Computed values

r²SCAN-D4//ωB97X-D3(BJ) run on gas-phase dissociative electron attachment e⁻ + GaH2(OiPr) → GaH(OiPr)⁻ + H (remark: not checked against measurements) finished: thermochemical threshold Eth(0 K) = 1.77 eV
r²SCAN+rVV10 on rev-vdW-DF2 geometries run on bare (001) surface of the monoclinic polymorph of HfO2, ordered monolayer of the alcohol C4H10O (R-OH → RO* + H*, R = butyl, H* on a surface anion) (remark: not checked against measurements; a small difference, which magnifies errors) finished: differential reaction energy per molecule from 2.53 to 3.79 molecules/nm² (negative = favorable) = -2.5 eV
HSE06 run on O vacancy near the amorphous HfO2/amorphous InGaZn4O7 interface, 2.9 Å into the amorphous InGaZn4O7 from interface 2, total charge +1, reaction: H in the O vacancy → the vacancy + H on a nearby anion (remark: one path at one site in one model; an end point may not be fully relaxed; may include a change elsewhere in the stack; more than one step, with one saddle converged; not checked against measurements) finished: forward energy barrier = 1.05 eV, reverse activation energy = 0.76 eV
r²SCAN+rVV10 run on polar orthorhombic (Pca21) Hf0.5Zr0.5O2 with Y on 6.25% of the cation sites and compensating vacancies on 1.56% of the O sites, on a (111) polar-phase template at -3% epitaxial strain, in its own energetically favored orientation, one Hf15Zr15Y2O63 quasirandom configuration finished: CN_eff(O) = 3.4, mean bond length around O = 2.119 Å